Mn at the Ti position (Mn<sub>Ti</sub>) in tetragonal SrTiO<sub>3</sub> (charge -1, spin 2, about C1 symmetry, nucleus: Ti with 6 O at 1.83 to 2.04 Å, 3.91 Å from the atom with the most spin) was studied in PBEsol on HSE06 geometries (remark: some of the distortion may be the host's own), where its net spin on the atom (in its Voronoi cell) equals 0.036 electrons. Within r²SCAN on HSE06 geometries, the F–Sc complex (F<sub>i</sub>–Sc<sub>Si</sub>) in 4H-SiC (#186) (4H polytype, charge -1, spin 1/2, on the quasi-cubic site of Si, about C1 symmetry, nucleus: Si with 1 F at 1.88 Å and 4 C at 1.89 to 1.97 Å, 1.92 Å from the atom with the most spin) (remark: this charge is never the stable one) is found to have a net spin on the atom (in its Voronoi cell) of -0.002 electrons. Within HSE06, Fe on Ga's site next to P on N's site in wurtzite GaN (P63mc) (charge +1, spin 2, about C3v symmetry, nucleus: P with 1 Fe at 2.22 Å and 3 Ga at 2.26 Å, part of the defect, 2.22 Å from the atom with the most spin) (remark: may be spin-contaminated) is found to have a net spin on the atom (in its Voronoi cell) of -0.208 electrons, a net s spin on the atom (in its PAW sphere) of -0.002 electrons, a net p spin on the atom (in its PAW sphere) of -0.143 electrons and a net d spin on the atom (in its PAW sphere) of 0.006 electrons. Ca on Hf's site next to Si on Hf's site in monoclinic HfO2 (P21/c) (charge -1, spin 1/2, about C1 symmetry, nucleus: Hf with 7 O at 2.05 to 2.23 Å, 3.1 Å from the atom with the most spin) was studied in PBEsol on HSE06 geometries (remark: this charge is never the stable one), where its net spin on the atom (in its Voronoi cell) equals -0.003 electrons. The Ge–Au complex (Ge<sub>Si</sub>–Au<sub>Si</sub>) in Si-I (charge 0, spin 3/2, about C3v symmetry, nucleus: Ge with 3 Si at 2.38 Å and 1 Au at 2.52 Å, part of the defect, 2.52 Å from the atom with the most spin) was studied in r²SCAN on HSE06 geometries (remark: the ground state is unsure), where its net spin on the atom (in its Voronoi cell) equals 0.282 electrons. Within r²SCAN on HSE06 geometries, F on O's site next to La on Zr's site in ZrSiO4 (I41/amd) (charge -1, spin 1/2, about Cs symmetry, nucleus: La with 7 O at 2.31 to 2.48 Å and 1 F at 2.54 Å, part of the defect, 3.78 Å from the atom with the most spin) (remark: this charge is never the stable one) is found to have a net spin on the atom (in its Voronoi cell) of 0.001 electrons. A Si-vacancy complex (V<sub>C</sub>–Si<sub>C</sub>) in C (#227) (charge +1, spin 1/2, about C2h symmetry, nucleus: C with 4 C at 1.54 to 1.56 Å, 1.54 Å from the atom with the most spin, mean of 2 alike) was studied in r²SCAN on HSE06 geometries, where its net spin on the atom (in its Voronoi cell) equals 0.000 electrons. The S–Ga complex (S<sub>Ge</sub>–Ga<sub>Ge</sub>) in Ge-I (at the measured lattice, charge 0, spin 1/2, about C3v symmetry, nucleus: Ge with 4 Ge at 2.45 to 2.46 Å, 2.45 Å from the atom with the most spin, mean of 6 alike) was studied in HSE06 (remark: the cell is far too small for this state; sensitive to the k-mesh), where its net spin on the atom (in its Voronoi cell) equals 0.016 electrons, its net s spin on the atom (in its PAW sphere) equals 0.002 electrons, its net p spin on the atom (in its PAW sphere) equals 0.002 electrons and its net d spin on the atom (in its PAW sphere) equals 0.002 electrons. Within PBEsol on HSE06 geometries, the H–Cl complex (H<sub>i</sub>–Cl<sub>O</sub>) in m-ZrO<sub>2</sub> (charge +1, spin 1/2, on the O site with 3 Zr at a mean 2.09 Å, about C1 symmetry, nucleus: Zr with 7 O at 2.05 to 2.29 Å, 3.17 Å from the atom with the most spin) (remark: this charge is never the stable one) is found to have a net spin on the atom (in its Voronoi cell) of 0.133 electrons. Within HSE06, the H–H complex (H<sub>i</sub>–H<sub>i</sub>) in cubic Y<sub>2</sub>O<sub>3</sub> (charge +1, spin 1/2, about C1 symmetry, nucleus: Y with 6 O at 2.28 to 2.30 Å and 1 H at 2.44 Å, 2.44 Å from the atom with the most spin) (remark: this charge is never the stable one) is found to have a net spin on the atom (in its Voronoi cell) of -0.002 electrons, a net s spin on the atom (in its PAW sphere) of -0.002 electrons, a net p spin on the atom (in its PAW sphere) of -0.003 electrons, a net d spin on the atom (in its PAW sphere) of -0.001 electrons and a net f spin on the atom (in its PAW sphere) of 0.003 electrons. Within PBEsol on HSE06 geometries, Cr at the Al position (Cr<sub>Al</sub>) in α-Al<sub>2</sub>O<sub>3</sub> (#167) (charge +1, spin 1, about C1 symmetry, nucleus: Al with 6 O at 1.83 to 2.02 Å, 2.83 Å from the atom with the most spin) is found to have a net spin on the atom (in its Voronoi cell) of 0.002 electrons. Within PBEsol on HSE06 geometries, the vacancy–Si complex (V<sub>P</sub>–Si<sub>Ga</sub>) in cubic GaP (charge +1, spin 1/2, about Cs symmetry, nucleus: Si with 3 P at 2.29 Å, part of the defect and with the most spin) (remark: this charge is never the stable one) is found to have a net spin on the atom (in its Voronoi cell) of 0.327 electrons. Y at the Al position (Y<sub>Al</sub>) in wurtzite AlN (charge +1, spin 1/2, about Cs symmetry, nucleus: Y with 5 N at 2.14 to 2.84 Å, part of the defect, 2.21 Å from the atom with the most spin) was studied in HSE06, where its net spin on the atom (in its Voronoi cell) equals 0.053 electrons, its net s spin on the atom (in its PAW sphere) equals 0.001 electrons, its net p spin on the atom (in its PAW sphere) equals 0.066 electrons, its net d spin on the atom (in its PAW sphere) equals 0.065 electrons and its net f spin on the atom (in its PAW sphere) equals 0.007 electrons. A Rh interstitial (Rh<sub>i</sub>) in β-Si<sub>3</sub>N<sub>4</sub> (charge 0, spin 1/2, about C1 symmetry, nucleus: Si with 4 N at 1.73 to 1.75 Å, 3.18 Å from the atom with the most spin) was studied in r²SCAN on HSE06 geometries, where its net spin on the atom (in its Voronoi cell) equals 0.000 electrons. The N–F complex (N<sub>O</sub>–F<sub>O</sub>) in anatase TiO<sub>2</sub> (charge +1, spin 1/2, about Cs symmetry, nucleus: F with 3 Ti at 2.05 to 2.26 Å, part of the defect, 2.54 Å from the atom with the most spin) was studied in r²SCAN on HSE06 geometries (remark: this charge is never the stable one), where its net spin on the atom (in its Voronoi cell) equals 0.002 electrons. Hf on In's site next to a vacancy of In in bixbyite In2O3 (Ia-3) (charge -1, spin 1/2, on the In site with 6 O at a mean 2.18 Å and the In site with 6 O at a mean 2.19 Å, about C1 symmetry, nucleus: In with 6 O at 2.10 to 2.27 Å, 2.22 Å from the atom with the most spin) was studied in HSE06 (remark: this charge is never the stable one), where its net spin on the atom (in its Voronoi cell) equals -0.006 electrons, its net s spin on the atom (in its PAW sphere) equals -0.003 electrons, its net p spin on the atom (in its PAW sphere) equals -0.006 electrons and its net d spin on the atom (in its PAW sphere) equals -0.001 electrons. Within PBEsol on HSE06 geometries, Ta on Hf's site next to a vacancy of O in HfZrO4 (Pc) (polar orthorhombic phase, Hf and Zr in alternate (001) planes, charge -2, spin 1/2, on the O site with 1 Hf and 2 Zr at a mean 2.11 Å, about C1 symmetry, nucleus: Zr with 6 O at 2.16 to 2.46 Å and 1 Ta at 2.83 Å, 2.83 Å from the atom with the most spin) is found to have a net spin on the atom (in its Voronoi cell) of 0.126 electrons. Within r²SCAN on HSE06 geometries, the vacancy–La complex (V<sub>O</sub>–La<sub>Hf</sub>) in zircon-type HfSiO<sub>4</sub> (charge 0, spin 1/2, about Cs symmetry, nucleus: La with 7 O at 2.30 to 2.46 Å, part of the defect, 3.57 Å from the atom with the most spin) (remark: this charge is never the stable one) is found to have a net spin on the atom (in its Voronoi cell) of 0.077 electrons. Al on Si's site next to Sn on Si's site in alpha-quartz SiO2 (P3221) (charge 0, spin 1/2, about C1 symmetry, nucleus: Sn with 4 O at 1.89 to 1.98 Å, part of the defect, 1.98 Å from the atom with the most spin) was studied in r²SCAN on HSE06 geometries (remark: HSE06, which gave the structure, may spread the hole too far), where its net spin on the atom (in its Voronoi cell) equals -0.007 electrons. Within HSE06, the P–Al complex (P<sub>Si</sub>–Al<sub>Si</sub>) in sinoite (Si<sub>2</sub>N<sub>2</sub>O) (charge -1, spin 1/2, about C1 symmetry, nucleus: P with 1 O at 1.61 Å and 3 N at 1.71 to 1.89 Å, part of the defect and with the most spin) (remark: this charge is never the stable one) is found to have a net spin on the atom (in its Voronoi cell) of 0.441 electrons, a net s spin on the atom (in its PAW sphere) of 0.126 electrons, a net p spin on the atom (in its PAW sphere) of 0.149 electrons and a net d spin on the atom (in its PAW sphere) of 0.036 electrons. A Mn interstitial (Mn<sub>i</sub>) in zinc blende SiGe (an ordered alloy, charge +1, spin 2, about C3v symmetry, nucleus: Si with 4 Ge at 2.39 to 2.46 Å and 1 Mn at 2.52 Å, 2.52 Å from the atom with the most spin, mean of 3 alike) was studied in r²SCAN on HSE06 geometries, where its net spin on the atom (in its Voronoi cell) equals 0.040 electrons. Tc at the Sn position (Tc<sub>Sn</sub>) in rutile SnO<sub>2</sub> (charge 0, spin 3/2, about D2h symmetry, nucleus: Tc with 6 O at 2.02 to 2.03 Å, part of the defect and with the most spin) was studied in HSE06, where its net spin on the atom (in its Voronoi cell) equals 2.450 electrons, its net s spin on the atom (in its PAW sphere) equals 0.011 electrons, its net p spin on the atom (in its PAW sphere) equals 0.007 electrons, its net d spin on the atom (in its PAW sphere) equals 2.326 electrons and its net f spin on the atom (in its PAW sphere) equals 0.002 electrons. Within HSE06, Co at the Mg position (Co<sub>Mg</sub>) in rock salt MgO (charge -1, spin 1, about Oh symmetry, nucleus: Co with 6 O at 2.21 Å, part of the defect and with the most spin) is found to have a net spin on the atom (in its Voronoi cell) of 1.909 electrons, a net s spin on the atom (in its PAW sphere) of 0.004 electrons, a net p spin on the atom (in its PAW sphere) of 0.005 electrons and a net d spin on the atom (in its PAW sphere) of 1.910 electrons. Within PBEsol on HSE06 geometries, the Se–O complex (Se<sub>As</sub>–O<sub>As</sub>) in ZB GaAs (charge +1, spin 1/2, about Cs symmetry, nucleus: As with 4 Ga at 2.45 to 2.46 Å, 6.22 Å from the atom with the most spin, mean of 2 alike) (remark: this charge is never the stable one) is found to have a net spin on the atom (in its Voronoi cell) of 0.019 electrons.